- Ni2B on 3C-SiC(001): DFT-r2SCAN interfacial energy γ 1.11 J m-2
- Ni(001)/tetragonal zirconia-structured ZrO2(101): r2SCAN+rVV10 (remark: this method failed a lab check: a work of adhesion's change between two substrates) work of separation 1.68 J m-2, W_ad (capped at 2γ_metal) 1.68 J m-2, equilibrium wetting angle θ_eq 115 deg; vs experiment: Ni on ZrO2: work of adhesion = 0.9 J/m² (liquid metal)
- GaAs(100) deposited on AlAs(100), coincidence cell 2: r2SCAN+rVV10 (remark: this method missed its lab check) barrier height for electrons going from AlAs to GaAs -0.20 eV; vs experiment: the interface of GaAs with AlAs: conduction band offset = 0.29 eV (AlAs's edge is the higher, 300 K)
- P2O5(100) grown on orthorhombic BaTiO3(010): r2SCAN+rVV10 work of separation 1.17 J m-2, shortest nearest-neighbor distance across the interface 1.50 Å, interface dipole potential 1.93 eV
- Al0.875Ga0.125Sb/AlP0.0625Sb0.9375 on Al0.875Ga0.125Sb(110): HSE06+SOC barrier height for electrons going from Al0.875Ga0.125Sb to AlP0.0625Sb0.9375 -0.055 eV, barrier height for holes going from Al0.875Ga0.125Sb to AlP0.0625Sb0.9375 0.074 eV, calculated band gap of Al0.875Ga0.125Sb 1.471 eV, calculated band gap of AlP0.0625Sb0.9375 1.490 eV
- R-3m HgIn(11-20) on Fm-3m SrSe(100): r2SCAN+rVV10 (remark: this method failed a lab check: work of separation) work of separation 0.59 J m-2
- ErSb on Ge(111): DFT-r2SCAN interfacial energy γ 0.64 J m-2
- AlInP2(100) [zincblende (110)] deposited on SrV2O6(001): r2SCAN+rVV10 with HSE06 band edges barrier height for holes going from AlInP2 to SrV2O6 2.82 eV, barrier height for electrons going from SrV2O6 to AlInP2 0.80 eV
- Lu5Si3 on Si(001), with La segregated at the interface: DFT-r2SCAN interfacial energy γ 0.65 J m-2
- a-HfO1.22N0.52 deposited on ML WS2: r2SCAN with hybrid band edges (remark: a learned potential made the glass; this method failed its lab check) electron injection barrier 1.545 eV, hole injection barrier 0.674 eV
- monolayer PtTeSe stacked on monolayer WSSe: r2SCAN+rVV10 with HSE06 band edges barrier height for electrons going from WSSe to PtTeSe -1.120 eV
- W on In2AsP(001): DFT-r2SCAN interfacial energy γ 1.43 J m-2
- P63/mmc Ti3SiC2(0001) on P63/mmc InSe(0001): r2SCAN+rVV10 (remark: this method failed a lab check: work of separation) work of separation 2.55 J m-2
- a-Si0.8Hf0.2O2 deposited on Ge7Sn: dielectric-dependent PBE0 (remark: a learned potential made the glass; this method failed its lab check) calculated insulator band gap 8.956 eV
- Zr(0001)/BiOCl(001): r2SCAN+rVV10 (remark: this method failed its lab check) work of separation 1.78 J m-2, W_ad (capped at 2γ_metal) 1.78 J m-2, equilibrium wetting angle θ_eq 95 deg
- Sn(101) grown on Ba3SnO(111): r2SCAN+rVV10 work of separation 1.44 J m-2, shortest nearest-neighbor distance across the interface 3.05 Å, contact potential difference V_CPD 1.80 eV